DFT results

- Sc6Cu4AlIn [I4/mmm]: r²SCAN+SOC enthalpy of formation -0.4 eV atom⁻¹
- Ga2Al [#123]: r²SCAN unit cell dimension a 2.893 Å, lattice constant c 6.328 Å, crystallographic density D_x 5.219 g/cc, mean nearest-neighbor separation 2.634 Å
- AgSbSe [#12], in the unit cell of AgSbTe: PET-OMat-S (machine-learned potential) (remark: doubtful: a control may not isolate what it is meant to, or may not be quite as described; without LO-TO splitting) top zone-centre optical mode 172 cm-1
- LiTaIrAl [#216], +4.5% equibiaxial strain in (001): r²SCANh calculated band gap 0.8 eV